DFT results

Al4GeAs2Se [I-42m, no. 121] by DFT-r2SCAN -> highest zone-centre vibration of the computed cell 389.3 cm⁻¹
TiSn2Se6 [C2/m] by optB88-vdW -> volume 25.4 Å³/atom
WTaN2 [P3m1] by DFT-r2SCAN -> resistivity times mean free path, ρλ (in the basal plane) 9.200 10⁻¹⁶ Ω m², resistivity times mean free path, ρλ (along c) 13.87 10⁻¹⁶ Ω m²
ZrPdIn [P63/mmc] by DFT-r2SCAN -> volume 19.0 Å³/atom
ordered ScSi0.25Ge0.75 [Cm, no. 8] by DFT-r2SCAN -> formation energy -0.90 eV/atom
SiCN2 [Pmn21, no. 31], +3% biaxial strain in the (001) plane, other dimensions held by DFT-r2SCAN -> lowest optical phonon at the zone centre (negative if imaginary) 120.6 cm⁻¹, mean electronic relative permittivity 5.243, long-wavelength refractive index (mean over directions) 2.290
Pb4Sn2SiO8 [I-4m2, no. 119] by DFT (LDA) (remark: doubtful: it includes the strain energy of another functional's geometry) -> formation energy -1.73 eV/atom
InAl2BP4 [P3m1] by optB88-vdW (remark: doubtful: it includes the strain energy of another functional's geometry) -> formation energy -0.28 eV/atom
ZnBe2SSe2 [Cmc21, no. 36] by DFT-HSE06 -> computed smallest direct gap 4.395 eV
HfNbN2 [Pmm2] by DFT-r2SCAN -> density 10.94 g/cm³, mean distance to the nearest neighbour 2.250 Å, lattice constant a 2.882 Å, lattice constant b 3.020 Å, lattice constant c 5.224 Å, mean distance from the Hf site to its 6 nearest neighbours 2.267 Å
ZrIrP [F-43m] by DFT-PBEsol -> bulk modulus 184 GPa
ordered InP0.2Sb0.8 [I-4, no. 82] by PBEsol+D3(BJ) -> volume 31.9 Å³/atom